We ran harmonic transition-state theory on r2SCAN+rVV10//rev-vdW-DF2 on SiClCH3(a) → CH3(a) + SiCl(a) on the cobalt (0001) surface (remark: the same calculation in rev-vdW-DF2 missed its lab check on barriers) and found that its log₁₀ of the forward rate constant k_f (s⁻¹) at 200 °C is 1.9, its log₁₀ of the forward rate constant k_f (s⁻¹) at 300 °C is 3.7, its log₁₀ of the forward rate constant k_f (s⁻¹) at 400 °C is 5.0 and its log10 k_b (s⁻¹ per site, unit coverages) at 300 °C is 6.0.

We ran harmonic transition-state theory on r2SCAN+rVV10//rev-vdW-DF2 on the decomposition of surface-bound CH2CC to surface-bound CHCC and hydrogen adatom on Ru(0001) (remark: the same calculation in rev-vdW-DF2 missed its lab check on barriers) and found that its log₁₀ of the forward rate constant k_f (s⁻¹) at 200 °C is 7.0, its log₁₀ of the forward rate constant k_f (s⁻¹) at 300 °C is 8.0, its log₁₀ of the forward rate constant k_f (s⁻¹) at 400 °C is 8.8 and its log10 k_b (s⁻¹ per site, unit coverages) at 300 °C is 6.3.

When the reaction CHNH* → CNH* + H* on W(110) is calculated with harmonic transition-state theory on RPBE//rev-vdW-DF2, the log₁₀ of the forward rate constant k_f (s⁻¹) at 200 °C is 1.7, the log₁₀ of the forward rate constant k_f (s⁻¹) at 300 °C is 3.7, the log₁₀ of the forward rate constant k_f (s⁻¹) at 400 °C is 5.1 and the log10 k_b (s⁻¹ per site, unit coverages) at 300 °C is 2.9.

When the elementary step HCO* → CO* + H* at the Al/Sc-terminated (111) surface of Al3Sc is calculated with harmonic transition-state theory on optB88-vdW//rev-vdW-DF2 (remark: the same calculation in rev-vdW-DF2 missed its lab check on barriers), the log₁₀ of the forward rate constant k_f (s⁻¹) at 200 °C is 5.2, the log₁₀ of the forward rate constant k_f (s⁻¹) at 300 °C is 6.9, the log₁₀ of the forward rate constant k_f (s⁻¹) at 400 °C is 8.0 and the log10 k_b (s⁻¹ per site, unit coverages) at 300 °C is 6.3.

We ran harmonic transition-state theory on RPBE//rev-vdW-DF2 on the Langmuir–Hinshelwood step NH3* + Cl* → NH2* + HCl* on the Si termination of RhSi(011) (structure type MnP, lattice constants b < a < c) (remark: a lower minimum lies just before the saddle) and found that its lg(k_f/s⁻¹) at 200 °C, site-normalised, unit coverages is 1.8, its lg(k_f/s⁻¹) at 300 °C, site-normalised, unit coverages is 4.0 and its lg(k_f/s⁻¹) at 400 °C, site-normalised, unit coverages is 5.5.

When the elementary step SiHCl* → SiH* + Cl* at the Co/Si-terminated (100) surface of CoSi is calculated with harmonic transition-state theory on RPBE//rev-vdW-DF2, the log₁₀ of the forward rate constant k_f (s⁻¹) at 200 °C is 10.5, the log₁₀ of the forward rate constant k_f (s⁻¹) at 300 °C is 10.9, the log₁₀ of the forward rate constant k_f (s⁻¹) at 400 °C is 11.2 and the log10 k_b (s⁻¹ per site, unit coverages) at 300 °C is 11.2.

When the reaction Ni(tmeda)Cl2* → NiCl2* + tmeda* on Ni-terminated δ-Ni2Si(100) (axes b < a < c) (tmeda: tetramethylethylenediamine) is calculated with harmonic transition-state theory on RPBE//rev-vdW-DF2 (remark: may be bound too weakly, as this method favours another spin; the path may rise further; only an estimate, as no saddle converged), the log₁₀ of the forward rate constant k_f (s⁻¹) at 200 °C is 11.0, the log₁₀ of the forward rate constant k_f (s⁻¹) at 300 °C is 11.4, the log₁₀ of the forward rate constant k_f (s⁻¹) at 400 °C is 11.6, the log10 k_b (s⁻¹ per site, unit coverages) at 300 °C is -0.5 and the log10 of the reactive sticking probability at 300 °C is -0.1.

We ran harmonic transition-state theory on r2SCAN+rVV10//rev-vdW-DF2 on the Langmuir–Hinshelwood step cyclo[CCHCHCHCH](a) + O(a) → cyclo[CCCHCHCH](a) + OH(a) over Mo(111) (remark: the same calculation in rev-vdW-DF2 missed its lab check on barriers) and found that its lg(k_f/s⁻¹) at 200 °C, site-normalised, unit coverages is 3.2, its lg(k_f/s⁻¹) at 300 °C, site-normalised, unit coverages is 4.9, its lg(k_f/s⁻¹) at 400 °C, site-normalised, unit coverages is 6.1 and its log10 k_b (s⁻¹ per site, unit coverages) at 300 °C is 2.5.

We ran harmonic transition-state theory on RPBE//rev-vdW-DF2 on the conversion of NH3* and Cl* to NH2* and HCl* on the Si-terminated (210) facet of TiSi (unit cell with b < c < a) (remark: a lower minimum lies just before the saddle) and found that its lg(k_f/s⁻¹) at 200 °C, site-normalised, unit coverages is -3.8, its lg(k_f/s⁻¹) at 300 °C, site-normalised, unit coverages is -0.8 and its lg(k_f/s⁻¹) at 400 °C, site-normalised, unit coverages is 1.3.

We ran harmonic transition-state theory on r2SCAN+rVV10//rev-vdW-DF2 on splitting of CH3C(CH)NC(CH3)N* into CH3C(CH)N* + CH3CN* on the mixed aluminum/nickel-terminated NiAl(110) surface (remark: the same calculation in rev-vdW-DF2 missed its lab check on barriers) and found that its log₁₀ of the forward rate constant k_f (s⁻¹) at 200 °C is -0.5, its log₁₀ of the forward rate constant k_f (s⁻¹) at 300 °C is 2.0, its log₁₀ of the forward rate constant k_f (s⁻¹) at 400 °C is 3.7 and its log10 k_b (s⁻¹ per site, unit coverages) at 300 °C is 2.1.

When CH3N(C)CH2CN(CH)CH3(a) → CH3N(C)CH2C(a) + CH3NCH(a) on the nickel (111) surface is calculated with harmonic transition-state theory on optB88-vdW//rev-vdW-DF2 (remark: the same calculation in rev-vdW-DF2 missed its lab check on barriers), the log₁₀ of the forward rate constant k_f (s⁻¹) at 200 °C is 7.8, the log₁₀ of the forward rate constant k_f (s⁻¹) at 300 °C is 8.7, the log₁₀ of the forward rate constant k_f (s⁻¹) at 400 °C is 9.4 and the log10 k_b (s⁻¹ per site, unit coverages) at 300 °C is 1.7.

When the reaction Ir(EtCp)(chd)* → Ir(cyclo[C(CHCH3)CHCHCHCH])(chd)* + H* on Ir(111) (chd: 1,3-cyclohexadiene) is calculated with harmonic transition-state theory on RPBE//rev-vdW-DF2 (remark: the reactant is unbound in this method, so this means little), the log₁₀ of the forward rate constant k_f (s⁻¹) at 200 °C is 6.4, the log₁₀ of the forward rate constant k_f (s⁻¹) at 300 °C is 7.7 and the log₁₀ of the forward rate constant k_f (s⁻¹) at 400 °C is 8.7.